Computed values

formula  symmetry  functional  remark  highest phonon wavenumber at q = 0 (without LO–TO splitting) [cm^-1]
CoCu2Sn4  C2/m, #12  GGA-PBEsol  without LO-TO splitting  255